O on a monolayer Pd skin over a Pt interlayer on Pd(111) was studied in r²SCAN (four layers), where its differential O chemisorption energy (1/2 → 1 ML) equals 0.57 eV.